Computed values

r2SCAN+rVV10 with HSE06 band edges run on molybdite (molybdic anhydride), N_{O} defect, site 4c at 0.23 0.25 0.03, in equilibrium with the phases into which the crystal would decompose (remark: further charges may be stable) finished: formation energy ΔEf with the Fermi level at the center of the bandgap = 4.17 eV
r2SCAN with HSE06 band edges run on delafossite AgScO2 [R-3m], Sc on Ag's site, in equilibrium with the phases into which the crystal would decompose finished: formation energy ΔEf with the Fermi level at the center of the bandgap = 5.69 eV
r2SCAN with HSE06 band edges run on Zn3TeS2 [Cc], Li on Zn's site, site 4a at 0.04 0.24 0.5, in the growth that favours it most (remark: further charges may be stable) finished: formation energy ΔEf with the Fermi level at the center of the bandgap = -0.10 eV
r2SCAN with HSE06 band edges run on 10H-SiC [P3m1], Al on Si's site, site 1b at 1/3 2/3 0.1, in the growth that favours it most (remark: further charges may be stable) finished: formation energy ΔEf with the Fermi level at the center of the bandgap = 0.69 eV
r2SCAN+rVV10 with HSE06 band edges run on As4 Cd1 In4 S1 [#160], V_{As} defect, site 3a at 0 0 0.95, in the growth that favours it most (remark: further charges may be stable) finished: formation energy ΔEf with the Fermi level at the center of the bandgap = 1.58 eV
r2SCAN with HSE06 band edges run on tilasite (CaMg(AsO4)F), S_{F} defect, in the growth that favours it most (remark: further charges may be stable) finished: formation energy ΔEf with the Fermi level at the center of the bandgap = 4.17 eV
r2SCAN with HSE06 band edges run on K6Si2O7 [P21/c], B on Si's site, in the growth that favours it most finished: formation energy ΔEf with the Fermi level at the center of the bandgap = 0.76 eV
r2SCAN with HSE06 band edges run on pyrochlore Y2Ge2O7 [Fd-3m], interstitial O, in the growth that favours it most finished: formation energy ΔEf with the Fermi level at the center of the bandgap = 3.73 eV